ωB97M-V/SMD//B3LYP-D4 gives the second TS of hydrolytic Si–O bond scission by H2O in aqueous Si(OH)2F-OSi(OH)3 (a molecular model of SiO2) (3 further explicit waters, in pure water, associative path; at this point: H transfer) a Si–O(leaving group) Wiberg bond index of 0.58, an intrinsic atomic orbital (IAO) charge on the Si center of 1.93 e and a leaving O atom charge (IAO) of -1.05 e.
ωB97M-V/SMD//B3LYP-D4 predicts that the intermediate in the aqueous cleavage of the Si-O bond of Si(CH3)2-O in the ring Si(CH3)2O(SiH2O)2 (a cluster model of a low-k organosilicate) by HF (3 further explicit waters, etchant at 1 mol/L, associative path; at this point: adduct) has a Si–O(leaving group) Wiberg bond index of 0.41, an intrinsic atomic orbital (IAO) charge on the Si center of 1.68 e, a leaving O atom charge (IAO) of -1.02 e and a new-bond Si–F Wiberg index of 0.45.
ωB97M-V/SMD//B3LYP-D4 gives the intermediate in the aqueous cleavage of the Si-O bond of Si(OH)3-OSi(OH)3 (a cluster model of SiO2) by acid hydrolysis with H3O⁺ (3 further explicit waters, etchant at 1 mol/L, associative path; at this point: adduct) a Si–O(leaving group) Wiberg bond index of 0.39, an intrinsic atomic orbital (IAO) charge on the Si center of 1.90 e and a leaving O atom charge (IAO) of -0.85 e.
ωB97M-V/SMD//B3LYP-D4 gives the second transition state in the aqueous cleavage of the Si-O bond of SiH(SiH3)2-OH (a cluster model of silicon) by HF (3 further explicit waters, etchant at 1 mol/L, associative path; at this point: Si-O breaks and 2 H transfers) a Si–O(leaving group) Wiberg bond index of 0.45, an intrinsic atomic orbital (IAO) charge on the Si center of 0.77 e and a leaving O atom charge (IAO) of -0.85 e.
ωB97M-V/SMD//B3LYP-D4 gives TS2 of the aqueous Si(OSiH3)F2-OSiH3 + H2O reaction assisted by H3PO4 (Si–O cleavage, cluster model of SiO2) (3 further explicit waters, etchant at 1 mol/L, associative path; at this point: H transfer) a Si–O(leaving group) Wiberg bond index of 0.70, an intrinsic atomic orbital (IAO) charge on the Si center of 1.95 e and a leaving O atom charge (IAO) of -1.02 e.
ωB97M-V/SMD//B3LYP-D4 predicts that the third transition state in the aqueous cleavage of the Si-O bond of Si(OSiH3)2(OCH3)-OSiH3 (a cluster model of SiO2) by water (3 further explicit waters, in pure water, associative path; at this point: H transfer) has a Si–O(leaving group) Wiberg bond index of 0.58, an intrinsic atomic orbital (IAO) charge on the Si center of 1.85 e and a leaving O atom charge (IAO) of -1.03 e.
ωB97M-V/SMD//B3LYP-D4 predicts that the intermediate state in Si-O bond cleavage by HF2⁻(aq) in SiO2 represented by the cluster Si(OSiH3)(OH)F-OSiH3 (3 further explicit waters, etchant at 1 mol/L, associative path; at this point: adduct) has a Si–O(leaving group) Wiberg bond index of 0.64, an intrinsic atomic orbital (IAO) charge on the Si center of 1.94 e and a leaving O atom charge (IAO) of -1.01 e.
ωB97M-V/SMD//B3LYP-D4 gives the second transition state of attack by aqueous HF with H3O⁺ on the SiO2 model cluster Si(OH)F2-OSiH3 (Si–O cleavage pathway) (3 further explicit waters, etchant at 1 mol/L, its parts already together, associative path; at this point: H transfer) a Si–O(leaving group) Wiberg bond index of 0.47, an intrinsic atomic orbital (IAO) charge on the Si center of 2.04 e and a leaving O atom charge (IAO) of -0.91 e.